Re3FeSi4 [R3] by rSCAN -> calculated band gap E$_{g}$ 0.00 eV
orthorhombic cobalt diantimonide, -3% biaxial strain in the (010) plane by GGA-PBEsol -> lattice constant a 5.380 angstrom, b-axis lattice constant 6.415 angstrom, unit-cell parameter c 3.246 angstrom, calculated density 8.967 g/cm^3, nearest-neighbor distance averaged over all atoms 2.482 angstrom, shortest bond length from Co to its first coordination sphere 2.482 angstrom [experiment: unstrained CoSb2 (P21/c): density 8.34 g/cm³ (300 K)]
monoclinic SnGeSi$_{6}$O$_{16}$ [C2], +1% biaxial strain in the (010) plane by GGA-PBEsol -> lattice constant a 16.02 angstrom, b-axis lattice constant 7.126 angstrom, unit-cell parameter c 7.229 angstrom, calculated density 2.769 g/cm^3, nearest-neighbor distance averaged over all atoms 1.651 angstrom, shortest bond length from O to its first coordination sphere 1.629 angstrom
PbSb2O6 [P-31m], +2.4% biaxial strain in the (10-10) plane, other dimensions held by GGA-PBEsol -> harmonic mean of the directional hole effective masses 0.701 m_e, E$_{strained}$ − E$_{unstrained}$ 11.04 meV per atom, mean in-plane stress (negative in compression) 4.755 GPa
orthorhombic SrYPd$_{4}$C$_{4}$ [F222] by MACE-MPA-0 (machine-learned potential) -> atomic volume 14.5 Å³ per atom
SnSi2 [I-4m2], -1.6% biaxial strain in the (110) plane by GGA-PBEsol -> E$_{strained}$ − E$_{unstrained}$ 4.805 meV per atom, mean in-plane stress (negative in compression) -1.960 GPa
orthorhombic AgAuS [Cmcm] by PBEsol+D3 (remark: without LO-TO splitting) -> highest Γ-point phonon frequency 273 cm⁻¹
tetragonal Sr$_{2}$CaTi$_{3}$O$_{9}$ [P4/mmm], at 1.5 GPa by LAK -> electron band mass 0.62 m_e